DFT (PBEsol) predicts that MoSiC2 (P-4m2) has a lowest optical-branch frequency at the BZ center (negative for an imaginary mode) of 191.2 cm⁻¹. DFT (PBEsol) predicts that intermetallic Ta2RuAg (I4/mmm) has a lowest optical-branch frequency at the BZ center (negative for an imaginary mode) of 118.0 cm⁻¹, a phonon-induced electrical resistivity parallel to the basal plane at room temperature of 25.07 uOhm cm, a phonon-limited electrical resistivity ρ_c at room temperature of 29.98 uOhm cm, an e-ph coupling constant of 0.817 and an electron mean free path λ (300 K) of 3.950 nm.